Calculated properties

Compound & Symmetry & System & Method & Remark & Result \\
\hline
alpha-Zr & P63/mmc & - & r2SCAN meta-GGA & - & DOS within ~0.2 eV of E$_{F}$ 0.840 states/eV per atom; direction-averaged Drude plasma frequency 4.043 eV; basal-plane Drude plasma energy ħω_p 3.908 eV; free-carrier plasma energy in the c direction 4.302 eV; direction-averaged ρλ 14.63 10⁻¹⁶ Ω m²; basal-plane resistivity scaling figure of merit (ρ$_{0λ}$) 16.73 10⁻¹⁶ Ω m² \\
AgAlIrTi & F-43m & - & DFT-LDA & - & DOS within ~0.2 eV of E$_{F}$ 0.849 states/eV per atom; mean Fermi velocity ⟨v$_{F}$⟩ 2.758 10⁵ m/s \\
TiNbTaAl5 & P4/mmm & - & DFT (PBEsol) & doubtful & DOS within ~0.2 eV of E$_{F}$ 0.354 states/eV per atom \\
YAuSn & P63mc & - & r2SCAN meta-GGA & - & DOS within ~0.2 eV of E$_{F}$ 0.114 states/eV per atom \\
Al$_{2}$CuRh & P4/mmm & - & DFT (PBEsol) & - & DOS within ~0.2 eV of E$_{F}$ 0.291 states/eV per atom; mean Fermi velocity ⟨v$_{F}$⟩ 7.411 10⁵ m/s; Hill shear modulus 73.17 GPa; VRH-averaged elastic modulus E 191.5 GPa; elastic stiffness coefficient c$_{11}$ 230.3 GPa; elastic stiffness coefficient c$_{12}$ 132.0 GPa \\
Ru$_{2}$Ti$_{3}$ & I4/mmm & in the Ru$_{2}$Al$_{3}$ lattice & DFT (PBEsol) & - & DOS within ~0.2 eV of E$_{F}$ 0.468 states/eV per atom; direction-averaged Drude plasma frequency 4.393 eV; basal-plane Drude plasma energy ħω_p 5.020 eV; free-carrier plasma energy in the c direction 2.738 eV; direction-averaged ρλ 12.28 10⁻¹⁶ Ω m²; basal-plane resistivity scaling figure of merit (ρ$_{0λ}$) 9.525 10⁻¹⁶ Ω m² \\
CuIr$_{2}$W & P4/mmm & in the WIr$_{2}$Al lattice & r2SCAN meta-GGA & - & DOS within ~0.2 eV of E$_{F}$ 0.699 states/eV per atom; mean Fermi velocity ⟨v$_{F}$⟩ 5.803 10⁵ m/s; direction-averaged Drude plasma frequency 7.210 eV; basal-plane Drude plasma energy ħω_p 7.667 eV; free-carrier plasma energy in the c direction 6.198 eV; direction-averaged ρλ 6.359 10⁻¹⁶ Ω m² \\
CsS$_{2}$ & I4/mmm & - & r2SCAN meta-GGA & - & DOS within ~0.2 eV of E$_{F}$ 1.463 states/eV per atom; mean Fermi velocity ⟨v$_{F}$⟩ 1.926 10⁵ m/s; direction-averaged Drude plasma frequency 2.316 eV; basal-plane Drude plasma energy ħω_p 1.619 eV; free-carrier plasma energy in the c direction 3.294 eV; direction-averaged ρλ 20.58 10⁻¹⁶ Ω m² \\
inverse perovskite InLa$_{3}$N & - & - & r2SCAN meta-GGA & - & DOS within ~0.2 eV of E$_{F}$ 0.446 states/eV per atom; direction-averaged Drude plasma frequency 3.066 eV; direction-averaged ρλ 25.00 10⁻¹⁶ Ω m² \\
AlNiRhTi & P4mm & - & r2SCAN meta-GGA & - & DOS within ~0.2 eV of E$_{F}$ 0.739 states/eV per atom; mean Fermi velocity ⟨v$_{F}$⟩ 3.313 10⁵ m/s; direction-averaged Drude plasma frequency 4.372 eV; basal-plane Drude plasma energy ħω_p 3.681 eV; free-carrier plasma energy in the c direction 5.501 eV; direction-averaged ρλ 9.993 10⁻¹⁶ Ω m² \\
AuGeLa & P6$_{3}$mc & - & DFT (PBE) & doubtful & DOS within ~0.2 eV of E$_{F}$ 0.177 states/eV per atom \\
RuCuNb2 & P4/mmm & - & DFT (PBEsol) & - & DOS within ~0.2 eV of E$_{F}$ 0.791 states/eV per atom; mean Fermi velocity ⟨v$_{F}$⟩ 3.315 10⁵ m/s; Hill shear modulus 53.78 GPa; VRH-averaged elastic modulus E 148.6 GPa; elastic stiffness coefficient c$_{11}$ 269.7 GPa; elastic stiffness coefficient c$_{12}$ 174.8 GPa \\